When MgO₄Ti₂ spinel [Fd-3m, cubic] is calculated with r2SCAN+rVV10, the average DOS within approximately ±0.4 eV of the Fermi level is 0.438 states/eV per atom, the spin polarization near EF is 76.14 % and the maximum spin magnetic moment on a single atom is 0.805 μ_B.
When Co2Ni2SiGe3 [Pm] is calculated with PET-OMat-S (machine-learned potential) (remark: without LO-TO splitting), the maximum zone-center phonon frequency (no LO-TO splitting) is 374 cm^-1.
When Al3InN4 [Pm-3m] is calculated with DFT (PBE), the theoretical band gap Eg is 2.10 eV.
We ran HSE06 hybrid DFT on tetragonal Hf₂O₈SiZr [I-4m2, tetragonal] (ε_biax = -1.5% in the (001) plane) and found that its theoretical band gap Eg is 5.82 eV.
We ran GW (G₀W₀@PBE) on ZrO2 [P42/nmc] and found that its theoretical smallest direct gap is 5.692 eV. Measurements on ZrO2 (tetragonal, P42/nmc) find a smallest direct gap of 5.87 eV (film, nanostructure, 5 nm layers in Al2O3 nanolaminate, Al2O3 absorption subtracted, optical transmission and reflection).
When rhombohedral LiO₆Sr₃Ta [R-3c, rhombohedral] is calculated with DFT (PBE), the formation energy is -2.82 eV/atom.
We ran PET-OMat-S (machine-learned potential) on Li5Cl4Br [R-3m] and found that its Voigt–Reuss–Hill shear modulus is 19.04 GPa, its Hill Young's modulus EH is 47.10 GPa, its elastic stiffness coefficient c11 is 58.61 GPa, its elastic stiffness coefficient c12 is 17.92 GPa, its elastic stiffness coefficient c13 is 13.49 GPa and its elastic stiffness coefficient c33 is 61.58 GPa.
When orthorhombic MoO₉W₂ [Cmmm, orthorhombic] (ε_biax = -1.5% in the (010) plane) is calculated with DFT-LDA, the average volume per atom is 14.3 A^3/atom.